HSE06 hybrid DFT run on monoclinic Sb2Se3 (space group #11) finished: calculated band gap = 0.57 eV [measured: Sb2Se3 (orthorhombic, Pnma): band gap = 1.2 eV]
DFT (PBEsol) run on (11-20)-oriented rhombohedral Co4Ga3Mg surface (space group #166), 10.1 Å thin film finished: work function = 4.66 eV
r2SCAN meta-GGA run on monoclinic F5Li2MoO (space group #8), neutral Mo antisite on the Li site (Mo_Li), 27-atom supercell finished: mean outward shift of the defect site's first shell of neighbours = -0.003 Å, largest shift of a host atom = 0.248 Å
AM05 run on orthorhombic CdP2, Ir substituting for Cd (Ir_Cd), on 1 of 16 sublattice sites (remark: doubtful: it includes the strain energy of another functional's geometry) finished: substitution energy = 1.14 eV
HSE06+D3 run on monoclinic Bi3S2SbTe4 (space group #6), atomically thin sheet, 1-layer finished: calculated band gap = 1.04 eV
HSE06 hybrid DFT run on monoclinic Al2CaO4 (space group #11), C substituting for O (C_O) (site 3 of 4), 6.25% C substitution finished: calculated widest gap near the Fermi level = 2.499 eV, calculated gap between filled and empty levels = 2.499 eV, net spin moment of the cell = 2 μB, largest spin moment on one atom = 1.081 μB
r2SCAN meta-GGA run on trigonal CrMo2N4W (space group #156), C substituting for N (C_N) (site 5 of 8), 12.5% C substitution finished: lattice constant a = 2.814 Å, lattice constant c = 22.37 Å, mean distance from the doped site to its 6 nearest neighbours = 2.056 Å, change in volume per atom = 0.268 %
HSE06 hybrid DFT run on rhombohedral Ag2Ca4GaIn (space group #166) finished: density of states within about 0.4 eV of the Fermi level = 0.521 states/eV per atom
r2SCAN meta-GGA run on monoclinic Ge2HfO8Si (space group #12), Sb substituting for Ge (Sb_Ge), on 1 of 4 sublattice sites finished: lattice constant a = 8.891 Å, lattice constant b = 6.021 Å, lattice constant c = 4.546 Å, mean distance from the doped site to its 6 nearest neighbours = 2.066 Å, change in volume per atom = 5.056 %
PBEsol+DMFT run on orthorhombic CrFeIr2 (space group #25), W substituting for Cr (W_Cr), on 1 of 8 sublattice sites finished: largest lasting moment of a d shell in the paramagnet = 1.014 μB, largest instantaneous moment of a d shell = 2.211 μB
r2SCAN meta-GGA run on tetragonal Mo2RhTi2 (space group #139), Hf substituting for Mo (Hf_Mo), on 1 of 10 sublattice sites finished: substitution energy = 0.77 eV
HISS run on (110)-oriented monoclinic O8SrV3 surface (space group #12), 9.3 Å thin film finished: ionization potential = 7.43 eV
r2SCAN meta-GGA run on CoAu5, (101) film, about 11 Å thick ({331} on the underlying cubic axes), with Ag for the outermost Au finished: calculated band gap = 0.00 eV
HSEsol run on (110)-oriented orthorhombic NZnZr3 surface (space group #63), 6.4 Å thin film finished: work function = 3.23 eV
HISS run on RbNbOBr₄ (space group C2), K atom occupying a Rb lattice site, substituted fraction x = 1/4 finished: calculated widest gap near the Fermi level = 3.329 eV, calculated gap between filled and empty levels = 3.329 eV
HSE06 hybrid DFT run on monoclinic HgIrLa2Rh2 (space group #12) finished: volume = 20.0 Å³ per atom
MACE-MPA-0 (machine-learned potential) run on cubic CaInPdPt (space group #216) finished: bulk modulus = 90 GPa
HSE12s run on (001)-oriented orthorhombic IrSiTa surface (space group #62), 10.9 Å thin film (remark: doubtful: it includes the strain energy of another functional's geometry) finished: surface energy = 3.38 J/m²
DFT-LDA run on monoclinic Ge4SSe2Te (space group #6) finished: hole mass (harmonic mean over directions) = 1.783 m_e
r2SCAN meta-GGA run on tetragonal Co2GeV (space group #139) finished: density of states within about 0.4 eV of the Fermi level = 0.576 states/eV per atom, spin polarisation near the Fermi level = 97.45 %, shear modulus (Hill average) = 90.38 GPa, Young's modulus (Hill average) = 238.5 GPa, elastic constant C11 = 373.7 GPa, elastic constant C12 = 96.60 GPa
DFT (PBEsol) run on tetragonal AgCu6Ir (space group #123), neutral Cu vacancy (V_Cu) (next to 2 Ag, 8 Cu and 2 Ir), 32-atom supercell, referenced to the pure elements finished: formation energy = 1.38 eV
HSE06 hybrid DFT run on monoclinic Be2SeTe5Zn4 (space group #8), Al substituting for Zn (Al_Zn) (site 4 of 4), on 1 of 12 sublattice sites (remark: doubtful) finished: substitution energy = 1.68 eV
r2SCAN meta-GGA run on γ-CuTi-type AgTi, Sc substituting for Ti (Sc_Ti), on 1 of 16 sublattice sites finished: lattice constant a = 2.906 Å, lattice constant c = 8.209 Å, mean distance from the doped site to its 12 nearest neighbours = 2.921 Å, change in volume per atom = 1.104 %
HSE06+D3(BJ) run on monoclinic Bi2Nb9S16 (space group #12), dopants far apart (remark: doubtful: it includes the strain energy of another functional's geometry) finished: interaction energy of the pair (negative for attraction) = 0.385 eV